Formula, Symmetry, System, Theory, Remark, Result
InGaZnO4, P2/m, "Co on Ga's site, Ga and Zn ordered in rows, charge +1, spin 3/2, about Cs symmetry, nucleus: O with 1 Ga at 1.93 Å, 1 Co at 1.96 Å and 2 Zn at 2.03 Å, 1.96 Å from the atom with the most spin", PBEsol on HSE06 geometries, the ground state is unsure, isotropic part of the ¹⁷O hyperfine tensor -0.33 MHz; uniaxial hyperfine constant b of the oxygen-17 nucleus (A∥ = a + 2b) 1.53 MHz; ¹⁷O quadrupole coupling constant -2.70 MHz; Voronoi spin population of the atom -0.037 electrons
Cu, Fm-3m, "interstitial B, most stable site, B next to 6 Cu", r²SCAN, -, energy quantum of the softest of the three localised boron vibrations with the host held fixed 75 meV; ħω_2 of B in the frozen host (ω1 ≤ ω2 ≤ ω3) 75 meV; highest vibrational mode energy ħω of B (host atoms fixed) 75 meV